First-principles data

A two-dimensional crystal of SrI2 [R-3m] (1 layer) was studied in evGW0@r²SCAN, where its calculated band gap equals 7.77 eV.
Within LAK, Cd_Y in perovskite GaYO3 (1 in 8) is found to have a net spin magnetization integrated over the cell of 1 μ_B and a maximum local spin moment of 0.279 μ_B.
Within PET-OMat-S (machine-learned potential), MoNbN(100) [P4/nmm] (9.2 Å film) is found to have a surface energy of 2.60 J m⁻².
Within DFT (PBEsol), CuZr6Te2 [P-62m] is found to have a calculated band gap of 0.00 eV.
Pt2S3Se [P21/m] was studied in rev-vdW-DF2 (remark: doubtful: the gap is so narrow that the bands may be crossed or inverted), where its calculated band gap equals 0.10 eV.
Within DFT (PBEsol), In6AuPd5 [P2/m] is found to have a near-Fermi-level density of states (DOS, window half-width ≈ 0.4 eV) of 0.334 states/eV per atom.
Neutral V_Mg in Ag2MgAsS4 [I-4] (32-atom cell, from the pure elements) was studied in DFT-LDA (remark: doubtful: it includes the strain energy of another functional's geometry), where its formation energy E_f equals 3.41 eV.
Within DFT (PBEsol), Zr4YO9 [P1] is found to have a near-Fermi-level density of states (DOS, window half-width ≈ 0.4 eV) of 0.294 states/eV per atom.